DFT results

crystal, symmetry, system, method, result
trigonal ordered ZnS0.5Se0.5, "P3m1, #156", "(0001) in-plane biaxial strain of +1%, no out-of-plane cell relaxation", Stillinger-Weber (force field), strain energy per atom 2.430 meV atom⁻¹; half-trace of the in-plane stress tensor (compression negative) 1.752 GPa
tetragonal WNb6Pd, "I4/mmm, #139", -, AM05, atomic volume 17.0 A^3/atom
monoclinic CuV2Te4, "C2/m, #12", -, DFT-HSE06, N(E) within ~0.2 eV of E_F 0.280 states/eV per atom; spin polarization P close to the Fermi level 0.81 %; largest local magnetic moment (spin contribution) 2.195 Bohr magnetons
Nb2CdCl6, C2/m, -, DFT (LDA), N(E) within ~0.2 eV of E_F 0.248 states/eV per atom
rhombohedral SrCa3Mg6Ga2, "R3m, #160", -, vdW-DF, atomic volume 27.6 A^3/atom
tetragonal LiMg2GaS4, "I-42m, #121", -, SevenNet-0 (machine-learned potential), E_form -1.21 eV per atom
tetragonal Sc2HfAu, "P4/mmm, #123", constrained to the Sc2HfCu lattice, DFT-HSE06, N(E) within ~0.2 eV of E_F 0.778 states/eV per atom; mean Fermi velocity ⟨v_F⟩ 3.293 10⁵ m/s
MgTiIrGa, F-43m, -, DFT-HSE06, unit cell dimension a 6.190 angstrom; ρ_calc 9.357 g/cm3; ⟨d_NN⟩ 2.680 angstrom; Ti–neighbour distance averaged over the 8 closest atoms 2.680 angstrom
rhombohedral CdPb3SeTe3, "R3m, #160", -, DFT-HSE06, computed minimum direct band gap 1.120 eV
tetragonal TiPdCuAu, "I-4m2, #119", -, SevenNet-0 (machine-learned potential), Hill shear modulus 27.94 GPa; aggregate Young's modulus Y (VRH) 79.50 GPa; elastic stiffness c11 198.1 GPa; elastic stiffness c12 173.2 GPa; elastic stiffness c13 150.1 GPa; elastic stiffness c33 206.2 GPa
rhombohedral In4PAsSb2, "R3m, #160", -, DFT-PBEsol, bulk modulus 50 GPa
TiF, R-3m, -, rVV10, wavenumber of the lowest-lying optical phonon at the Brillouin zone centre (negative if imaginary) 135.7 1/cm
tetragonal MgVGe, "P4/nmm, #129", -, PET-MAD-S 1.6 (machine-learned potential), atomic volume 16.8 A^3/atom
orthorhombic Ba2Ir2CuRhB4, "C222, #21", -, PET-OMat-S (machine-learned potential), wavenumber of the lowest-lying optical phonon at the Brillouin zone centre (negative if imaginary) 68.68 1/cm
tetragonal CuCd2GaSe4, "I-4, #82", "biaxial ε_∥ = -3.6%, (110) plane", SevenNet-l3i5 (machine-learned potential), strain energy per atom 16.77 meV atom⁻¹; half-trace of the in-plane stress tensor (compression negative) -2.862 GPa
tetragonal FrTl2NbS4, "I-42m, #121", +0.8% uniaxial strain parallel to [110], r²SCANh, computed band-gap energy 3.42 eV